{"compound": "orthorhombic LiLaTh2N4", "space_group": "Cmcm, No. 63", "method": "r2SCAN shifted to the HSE06 gap", "refractive index at long wavelengths": 2.65, "electronic permittivity": 7.01, "refractive index at 589 nm": 2.89, "birefringence at long wavelengths": 0.174, "birefringence at 589 nm": 0.348, "onset of direct absorption at 1 per μm [eV]": 2.20}
{"compound": "monoclinic Nd2W2O9", "space_group": "P21/c, No. 14", "method": "r2SCAN shifted to the HSE06 gap", "refractive index at long wavelengths": 2.16, "electronic permittivity": 4.66, "refractive index at 589 nm": 2.21, "birefringence at long wavelengths": 0.109, "birefringence at 589 nm": 0.126, "Abbe number": 29}
{"compound": "orthorhombic K2La(NO3)5·2H2O", "space_group": "Fdd2, No. 43", "method": "r2SCAN shifted to the HSE06 gap", "refractive index at long wavelengths": 1.59, "electronic permittivity": 2.52, "refractive index at 589 nm": 1.61, "birefringence at long wavelengths": 0.085, "birefringence at 589 nm": 0.091, "Abbe number": 42, "measured": "refractive index = 1.582 (single crystal, at 365 nm, middle principal value)"}
{"compound": "Li3Cr2PuSe6", "space_group": "C2/m", "method": "r2SCAN shifted to the HSE06 gap", "refractive index at long wavelengths": 2.83, "electronic permittivity": 8.02, "refractive index at 589 nm": 3.02, "birefringence at long wavelengths": 0.329, "birefringence at 589 nm": 0.489, "onset of direct absorption at 1 per μm [eV]": 1.57}
{"compound": "pyrochlore Gd2Pd2O7", "method": "r2SCAN shifted to the HSE06 gap", "refractive index at long wavelengths": 2.63, "electronic permittivity": 6.90, "refractive index at 589 nm": 2.84, "onset of direct absorption at 1 per μm [eV]": 3.00, "calculated onset above band gap [eV]": 0.57, "onset of direct absorption at 10 per μm [eV]": 3.29}
{"compound": "orthorhombic CsNa2Sn2Cl7", "space_group": "Imm2, No. 44", "method": "r2SCAN+rVV10 shifted to the HSE06 gap", "refractive index at long wavelengths": 2.04, "electronic permittivity": 4.17, "refractive index at 589 nm": 2.30, "birefringence at long wavelengths": 0.130, "birefringence at 589 nm": 0.392, "onset of direct absorption at 1 per μm [eV]": 2.26}
{"compound": "Rb3ScSi2O7", "space_group": "P63/mmc", "method": "r2SCAN shifted to the HSE06 gap", "refractive index at long wavelengths": 1.69, "electronic permittivity": 2.85, "refractive index at 589 nm": 1.71, "birefringence at long wavelengths": 0.006, "birefringence at 589 nm": 0.007, "Abbe number": 53}
{"compound": "monoclinic Cs3Pb2NpS6", "space_group": "C2/m, No. 12", "method": "r2SCAN+rVV10 shifted to the HSE06 gap", "refractive index at long wavelengths": 2.49, "electronic permittivity": 6.21, "refractive index at 589 nm": 2.79, "birefringence at long wavelengths": 0.248, "birefringence at 589 nm": 0.503, "onset of direct absorption at 1 per μm [eV]": 1.64}
{"compound": "triclinic C19H15BBrNO2", "space_group": "P-1, No. 2", "method": "r2SCAN+rVV10 shifted to the HSE06 gap", "refractive index at long wavelengths": 1.90, "electronic permittivity": 3.61, "refractive index at 589 nm": 2.02, "birefringence at long wavelengths": 0.380, "birefringence at 589 nm": 0.508, "onset of direct absorption at 1 per μm [eV]": 2.74}
{"compound": "monoclinic Rb3UCl6", "space_group": "P21/c, No. 14", "method": "r2SCAN+U shifted to the HSE06 gap", "refractive index at long wavelengths": 1.63, "electronic permittivity": 2.64, "refractive index at 589 nm": 1.66, "birefringence at long wavelengths": 0.007, "birefringence at 589 nm": 0.008, "Abbe number": 20}
{"compound": "orthorhombic Ca2ZnBi2", "space_group": "Cmc21, No. 36", "method": "r2SCAN+rVV10 shifted to the HSE06 gap", "refractive index at long wavelengths": 3.81, "electronic permittivity": 14.5, "refractive index at 589 nm": 4.76, "birefringence at long wavelengths": 0.105, "birefringence at 589 nm": 0.256, "onset of direct absorption at 1 per μm [eV]": 0.49}
{"compound": "Cd4GeSe6", "space_group": "Cc", "method": "r2SCAN+rVV10 shifted to the HSE06 gap", "refractive index at long wavelengths": 2.60, "electronic permittivity": 6.74, "refractive index at 589 nm": 2.84, "birefringence at long wavelengths": 0.030, "birefringence at 589 nm": 0.046, "onset of direct absorption at 1 per μm [eV]": 1.85}
{"compound": "trigonal CsCaPmBr6", "space_group": "P-31c, No. 163", "method": "r2SCAN+rVV10 shifted to the HSE06 gap", "refractive index at long wavelengths": 1.71, "electronic permittivity": 2.93, "refractive index at 589 nm": 1.74, "birefringence at long wavelengths": 0.002, "birefringence at 589 nm": 0.001, "Abbe number": 31}
{"compound": "monoclinic MnVI4", "space_group": "P2/m, No. 10", "method": "r2SCAN+U+rVV10 shifted to the HSE06 gap", "refractive index at long wavelengths": 2.18, "electronic permittivity": 4.74, "refractive index at 589 nm": 2.27, "birefringence at long wavelengths": 0.071, "birefringence at 589 nm": 0.087, "Abbe number": 18}
{"compound": "monoclinic BaEu(CN2)Br2", "space_group": "Cm, No. 8", "method": "r2SCAN shifted to the HSE06 gap", "refractive index at long wavelengths": 1.82, "electronic permittivity": 3.31, "refractive index at 589 nm": 1.86, "birefringence at long wavelengths": 0.199, "birefringence at 589 nm": 0.212, "Abbe number": 23}
{"compound": "triclinic RbHg2TcBr8", "space_group": "P-1, No. 2", "method": "r2SCAN+rVV10 shifted to the HSE06 gap", "refractive index at long wavelengths": 2.28, "electronic permittivity": 5.20, "refractive index at 589 nm": 2.07, "birefringence at long wavelengths": 0.502, "birefringence at 589 nm": 1.133, "onset of direct absorption at 1 per μm [eV]": 1.65}
{"compound": "orthorhombic KRhNpS3", "space_group": "Cmcm, No. 63", "method": "r2SCAN shifted to the HSE06 gap", "refractive index at long wavelengths": 3.99, "electronic permittivity": 15.9, "refractive index at 589 nm": 2.58, "birefringence at long wavelengths": 2.524, "birefringence at 589 nm": 0.802, "onset of direct absorption at 1 per μm [eV]": 1.16}
{"compound": "Ba3As2S8", "space_group": "P-3m1", "method": "r2SCAN+rVV10 shifted to the HSE06 gap", "refractive index at long wavelengths": 2.29, "electronic permittivity": 5.23, "refractive index at 589 nm": 2.40, "birefringence at long wavelengths": 0.032, "birefringence at 589 nm": 0.008, "onset of direct absorption at 1 per μm [eV]": 2.68}
{"compound": "TlHCl4", "space_group": "C2/c", "method": "r2SCAN+rVV10 shifted to the HSE06 gap", "refractive index at long wavelengths": 1.83, "electronic permittivity": 3.35, "refractive index at 589 nm": 1.89, "birefringence at long wavelengths": 0.157, "birefringence at 589 nm": 0.173, "Abbe number": 17}
{"compound": "tetragonal Hf2ZrGeO8", "space_group": "I-42m, No. 121", "method": "r2SCAN shifted to the HSE06 gap", "refractive index at long wavelengths": 2.06, "electronic permittivity": 4.24, "refractive index at 589 nm": 2.09, "birefringence at long wavelengths": 0.058, "birefringence at 589 nm": 0.062, "Abbe number": 49}
{"compound": "K3Ce2TiSe6", "space_group": "C2/m", "method": "r2SCAN+rVV10 shifted to the HSE06 gap", "refractive index at long wavelengths": 2.20, "electronic permittivity": 4.82, "refractive index at 589 nm": 2.35, "birefringence at long wavelengths": 0.169, "birefringence at 589 nm": 0.252, "onset of direct absorption at 1 per μm [eV]": 2.25}
{"compound": "monoclinic C5H8Cl3MnNO", "space_group": "P21/c, No. 14", "method": "r2SCAN+rVV10 shifted to the HSE06 gap", "refractive index at long wavelengths": 1.71, "electronic permittivity": 2.91, "refractive index at 589 nm": 1.74, "birefringence at long wavelengths": 0.164, "birefringence at 589 nm": 0.186, "Abbe number": 29}
{"compound": "Sr2AmO4", "space_group": "Pbam", "method": "r2SCAN shifted to the HSE06 gap", "refractive index at long wavelengths": 1.94, "electronic permittivity": 3.77, "refractive index at 589 nm": 1.98, "birefringence at long wavelengths": 0.055, "birefringence at 589 nm": 0.062, "Abbe number": 30}
{"compound": "monoclinic CsMnS2", "space_group": "C2/c, No. 15", "method": "r2SCAN+rVV10 shifted to the HSE06 gap", "refractive index at long wavelengths": 2.22, "electronic permittivity": 4.92, "refractive index at 589 nm": 2.20, "birefringence at long wavelengths": 0.419, "birefringence at 589 nm": 0.527, "onset of direct absorption at 1 per μm [eV]": 1.42}